- Bi4Sb2SeTe8 (Cm, #8), free-standing 2D crystal, 2 layers: BEEF-vdW (remark: doubtful) electron affinity 4.76 eV
- K5AuI4 (I4/mmm), (001) surface, 17.3 Å film: r2SCAN electron affinity 2.07 eV
- HgInPSe (R3m), (11-20) surface, 8.4 Å film: HSE06 electron affinity 4.16 eV
- InGa4As2Sb3(11-20) surface (R3m, #160), 6.4 Å film: r2SCAN electron affinity 4.55 eV
- Ba2MnB2O6 (C2/m), (100) surface, 12.5 Å film: PBEsol (remark: not the ground state) electron affinity 0.95 eV
- In4Se3S (P2/m, #10), free-standing 2D crystal, 1 layer: HSE12s (remark: doubtful) electron affinity 4.19 eV
- Ba2TiSe4, (100) film, about 7 Å thick (on the ordered crystal's own axes), with S for the outermost Se: HISS electron affinity 3.90 eV
- germanium oxide(100) surface (C2/m, #12), 13.7 Å film: HISS electron affinity 5.16 eV
- MgZnSe2(010) surface (Pna21, #33), 8.2 Å film: GAM electron affinity 3.47 eV
- Sr2ZnPAs(100) surface (P21/m, #11), 7.0 Å film: PBEsol electron affinity 2.76 eV
- CsRbHCl (R3m), (11-20) surface, 9.1 Å film: HSE12s electron affinity 0.78 eV
- yttrium sesquitelluride(001) surface (Fddd, #70), 19.3 Å film: HSE06 electron affinity 3.90 eV
- stannite CuZn2InS4(100) surface (I-42m, #121), 13.6 Å film: PBEsol electron affinity 3.84 eV
- strontium metavanadate(010) surface (C2/m, #12), 5.4 Å film: r2SCAN electron affinity 4.26 eV
- ScIrO4 (P21/c), (001) surface, 3.5 Å film: PBEsol electron affinity 5.63 eV
- CaFeCoC2(100) surface (I-4m2, #119), 6.8 Å film: LDA electron affinity 4.19 eV